{"formula": "H2Ti6O13", "sg": "C2/m", "case": "neutral missing oxygen atom (site 4 of 7), 42-atom supercell, elemental reference states", "xc": "GGA-PBEsol", "formation energy [eV]": 5.30}
{"formula": "BiIn2SbTe6", "sg": "Cm", "case": "neutral Te-on-In antisite (site 2 of 2), 30-atom cell, from the pure elements", "xc": "r2SCAN+rVV10+SOC", "remark": "doubtful: it includes the strain energy of another functional's geometry", "formation energy [eV]": 1.53}
{"formula": "Zr10Ga6C", "sg": "P-31m", "case": "neutral Zr vacancy (site 1 of 3), 34-atom cell, from the pure elements", "xc": "SevenNet-0 (machine-learned potential)", "formation energy [eV]": 1.53}
{"formula": "TaHf3S7Se", "sg": "P3m1", "case": "neutral missing hafnium atom (site 3 of 3), 36-atom supercell, elemental reference states", "xc": "LDA", "remark": "doubtful: it includes the strain energy of another functional's geometry", "formation energy [eV]": 6.88}
{"formula": "Mo4C3", "sg": "R3m", "case": "neutral missing molybdenum atom (site 1 of 4), in the molybdenum-rich limit, using a cell of 28 atoms", "xc": "r2SCAN+SOC", "remark": "doubtful: it includes the strain energy of another functional's geometry", "formation energy [eV]": 2.50}
{"formula": "Al2Ga6N5P3", "sg": "Pm", "case": "neutral missing gallium atom (site 4 of 6), 32-atom supercell, elemental reference states", "xc": "MACE-MPA-0 (machine-learned potential)", "formation energy [eV]": 2.24}
{"formula": "Cd3S2Te", "sg": "P3m1", "case": "neutral Cd vacancy (next to 4 S), 24-atom cell, from the pure elements", "xc": "r2SCAN+rVV10", "remark": "doubtful", "formation energy [eV]": 3.47}
{"formula": "Ga2TeSe", "sg": "P-6m2", "case": "neutral Te vacancy, 32-atom cell, from the pure elements", "xc": "LDA", "remark": "doubtful: it includes the strain energy of another functional's geometry", "formation energy [eV]": 2.60}